DFT results

| Formula | System | Method | Remark | Result |
|---|---|---|---|---|
| sapphire (alumina) | Os at the Al position, charge +3, spin 1, about C1 symmetry, nucleus: O with 1 Os at 1.90 Å and 3 Al at 1.91 to 2.10 Å, 1.9 Å from the atom with the most spin | PBEsol on HSE06 geometries | - | isotropic hyperfine interaction with the oxygen-17 nucleus -2.62 MHz; anisotropic ¹⁷O hyperfine coupling constant b (A∥ = a + 2b) 7.54 MHz; ¹⁷O quadrupolar coupling constant C_Q -3.19 MHz; net unpaired spin inside the atomic Voronoi polyhedron 0.191 electrons |
| baddeleyite (zirconia) | Ga at the Zr position complexed with N at the O position, charge -1, spin 1/2, on the O site with 3 Zr at a mean 2.09 Å, about C1 symmetry, nucleus: O with 4 Zr at 2.13 to 2.30 Å, 3.06 Å from the atom with the most spin | r2SCAN on HSE06 geometries | this charge is never the stable one; in a test radical the isotropic part was over 25% off the all-electron value | isotropic hyperfine interaction with the oxygen-17 nucleus -4.93 MHz; anisotropic ¹⁷O hyperfine coupling constant b (A∥ = a + 2b) -2.24 MHz |
| m-hafnium oxide | La at the Hf position complexed with Sn at the Hf position, charge 0, spin 1/2, about C1 symmetry, nucleus: O with 3 Hf at 2.05 to 2.12 Å, 2.7 Å from the atom with the most spin | r2SCAN on HSE06 geometries | in a test radical the isotropic part was over 25% off the all-electron value | isotropic hyperfine interaction with the oxygen-17 nucleus -6.82 MHz; anisotropic ¹⁷O hyperfine coupling constant b (A∥ = a + 2b) -5.48 MHz |